Simulation summary

* reaction Ru(cymene)(tmm)* → Ru(tmm)* + cymene* on Ru(0001) precovered with 10.1 H per nm², 1.59 nm² cell, cymene: p-cymene, tmm: trimethylenemethane: harmonic transition-state theory on rev-vdW-DF2 (remark: this method missed its lab check on clean surfaces' barriers; the search may have missed a lower arrangement of the layer; DFT didn't follow the whole path; may be too fast, as any rise to the separated fragments isn't counted) base-10 logarithm of the forward reaction rate constant in s⁻¹ at 200 °C 2.8, base-10 logarithm of the forward reaction rate constant in s⁻¹ at 300 °C 4.6, base-10 logarithm of the forward reaction rate constant in s⁻¹ at 400 °C 5.9
* *MoO2Cl2 → *MoOCl2 + *O on Mo(110) predosed with aluminum to 14.3 atoms nm⁻², 1.12 nm² cell: harmonic transition-state theory on optB88-vdW//rev-vdW-DF2 (remark: the same calculation in rev-vdW-DF2 missed its lab check on clean surfaces' barriers; it may split as it lands; may be too fast, as any rise to the separated fragments isn't counted) base-10 logarithm of the forward reaction rate constant in s⁻¹ at 200 °C 7.9, base-10 logarithm of the forward reaction rate constant in s⁻¹ at 300 °C 8.8, base-10 logarithm of the forward reaction rate constant in s⁻¹ at 400 °C 9.5
* SiFI2* dissociation to SiFI* + I* on the CoSi2(110) surface exposing both Co and Si: harmonic transition-state theory on r²SCAN+rVV10//rev-vdW-DF2 (remark: the same calculation in rev-vdW-DF2 missed its lab check on barriers) base-10 logarithm of the forward reaction rate constant in s⁻¹ at 200 °C 12.2, base-10 logarithm of the forward reaction rate constant in s⁻¹ at 300 °C 12.3, base-10 logarithm of the forward reaction rate constant in s⁻¹ at 400 °C 12.3, log10 of the reverse rate constant in s⁻¹ at 300 °C, per site at unit coverages 9.3
* the reaction Mo(NH3)P(PF3)2* → Mo(NH3)P(PF3)* + PF3* on Mo/N-terminated β-Mo2N(001): harmonic transition-state theory on r²SCAN+rVV10//rev-vdW-DF2 (remark: the same calculation in rev-vdW-DF2 missed its lab check on barriers; only an estimate, as no saddle converged) base-10 logarithm of the forward reaction rate constant in s⁻¹ at 200 °C 0.7, base-10 logarithm of the forward reaction rate constant in s⁻¹ at 300 °C 2.9, base-10 logarithm of the forward reaction rate constant in s⁻¹ at 400 °C 4.4, log10 of the reverse rate constant in s⁻¹ at 300 °C, per site at unit coverages 4.0
* Ta(CH3)(NH3)Cl2* dissociation to Ta(CH3)(NH2)Cl2* + H* over ε-TaN(10-11) with N termination: harmonic transition-state theory on RPBE//rev-vdW-DF2 base-10 logarithm of the forward reaction rate constant in s⁻¹ at 200 °C 4.3, base-10 logarithm of the forward reaction rate constant in s⁻¹ at 300 °C 5.8, base-10 logarithm of the forward reaction rate constant in s⁻¹ at 400 °C 6.9
* the reaction Si3H8* → SiH3SiH2SiH2* + H* on Ni-terminated δ-Ni2Si(100) (axes b < a < c) precovered with 5.7 Cl per nm², 1.05 nm² cell: harmonic transition-state theory on rev-vdW-DF2 (remark: this method missed its lab check on clean surfaces' barriers; an adsorbed state may be short-lived; it may split as it lands) base-10 logarithm of the forward reaction rate constant in s⁻¹ at 200 °C 10.3, base-10 logarithm of the forward reaction rate constant in s⁻¹ at 300 °C 10.4, base-10 logarithm of the forward reaction rate constant in s⁻¹ at 400 °C 10.5
* H-transfer step from adsorbed CH3C(O)2CHC(CH2)O to the Ir(100) surface, CH3C(O)2CHC(CH2)O* → CH3C(O)2CHC(CH)O* + H*: harmonic transition-state theory on rev-vdW-DF2 (remark: this method missed its lab check on barriers) base-10 logarithm of the forward reaction rate constant in s⁻¹ at 200 °C 7.6, base-10 logarithm of the forward reaction rate constant in s⁻¹ at 300 °C 8.6, base-10 logarithm of the forward reaction rate constant in s⁻¹ at 400 °C 9.3, log10 of the reverse rate constant in s⁻¹ at 300 °C, per site at unit coverages 7.0
* reaction Rh(Cp)* → Rh(cyclo[CCHCHCHCH])* + H* on Rh(100): harmonic transition-state theory on rev-vdW-DF2 (remark: this method missed its lab check on barriers) base-10 logarithm of the forward reaction rate constant in s⁻¹ at 200 °C 5.6, base-10 logarithm of the forward reaction rate constant in s⁻¹ at 300 °C 6.8, base-10 logarithm of the forward reaction rate constant in s⁻¹ at 400 °C 7.6